First-principles data

Task: estimate the PBEsol result for the neutral Ba vacancy (V$_\text{Ba}$) in AlBa$_2$In$_7$ [P$\bar{4}$m2, #115] (periodic cell with 30 atoms).
Answer: N(E) within ~0.4 eV of E$_F$ 0.326 states/eV per atom

Task: estimate the SOGGA result for a neutral vanadium antisite on the Zn site in Mn$_2$VZn [P4/mmm, #123] (periodic cell with 32 atoms) (remark: doubtful).
Answer: N(E) within ~0.4 eV of E$_F$ 0.671 states/eV per atom, spin polarisation in the vicinity of the Fermi level -20.96 %, total spin magnetic moment of the cell 24.74 μB and maximum local spin moment 2.605 μB

Q: What does r2SCAN+SOC give for the neutral Pd vacancy (V$_\text{Pd}$) (next to 10 Pd and 2 Pt) in Pd$_7$Pt$_2$ [P$\bar{3}$1m, #162] (periodic cell with 27 atoms)?
A: The N(E) within ~0.4 eV of E$_F$ is 1.518 states/eV per atom.

Task: estimate the r²SCAN result for Nb3Fe [P4/mmm].
Answer: N(E) within ~0.4 eV of E$_F$ 0.971 states/eV per atom and spin polarisation in the vicinity of the Fermi level -9.81 %

Task: estimate the PBEsol result for N substituting for B in Mg2Rh5B4 [Fmmm] (25% N).
Answer: N(E) within ~0.4 eV of E$_F$ 0.349 states/eV per atom

Task: estimate the PBEsol result for the neutral Sb vacancy (V$_\text{Sb}$) (5-fold site) in Ba$_2$Pd$_4$Sb$_3$Sn [P$\bar{4}$m2, #115] (periodic cell with 30 atoms).
Answer: N(E) within ~0.4 eV of E$_F$ 0.471 states/eV per atom

Task: estimate the HSE06 result for a neutral native Ag interstitial (Ag$_\text{i}$) in AgAu$_2$ [Cmcm, #63] (periodic cell with 36 atoms) (remark: doubtful).
Answer: N(E) within ~0.4 eV of E$_F$ 0.225 states/eV per atom

Task: estimate the HSE06 result for a neutral native O interstitial (O$_\text{i}$) in C$_4$N$_3$OTi$_8$ [R$\bar{3}$m, #166] (periodic cell with 32 atoms).
Answer: N(E) within ~0.4 eV of E$_F$ 0.253 states/eV per atom

Q: What does HSE06 give for Au at the Pt position (Au$_\text{Pt}$) in CuPtZr$_4$ [P4/mmm, #123] (1-in-4 replacement)?
A: The N(E) within ~0.4 eV of E$_F$ is 0.521 states/eV per atom.

Q: What does MS-B86bl give for Cd at the Au position (Cd$_\text{Au}$) (9-fold site) in Au$_4$SrZn$_6$ [P$\bar{6}$m2, #187] (12.5% Cd doping)?
A: The N(E) within ~0.4 eV of E$_F$ is 0.362 states/eV per atom.

Q: What does HSE06 give for the neutral Au vacancy (V$_\text{Au}$) in Al$_4$AuPt [P4/mmm, #123] (periodic cell with 24 atoms)?
A: The N(E) within ~0.4 eV of E$_F$ is 0.325 states/eV per atom.

Task: estimate the r²SCAN result for Bi substituting for Nb in TaNbCN [R-3m] (1 in 8).
Answer: N(E) within ~0.4 eV of E$_F$ 0.286 states/eV per atom

Task: estimate the LDA result for CoRh$_3$Zr$_4$ [Pm, #6].
Answer: N(E) within ~0.4 eV of E$_F$ 0.673 states/eV per atom

Task: estimate the AM05 result for Al$_4$Co$_2$Ni$_3$Ti [P4mm, #99].
Answer: N(E) within ~0.4 eV of E$_F$ 0.672 states/eV per atom

Task: estimate the PBEsol result for the neutral Sn vacancy (V$_\text{Sn}$) in AlPt$_9$Sn$_2$ [P4/mmm, #123] (periodic cell with 24 atoms).
Answer: N(E) within ~0.4 eV of E$_F$ 0.623 states/eV per atom

Q: What does rVV10 give for a neutral Te vacancy (site 1 of 3) in Hf5Se7Te3 [Cm] (30-atom cell)?
A: The N(E) within ~0.4 eV of E$_F$ is 0.387 states/eV per atom.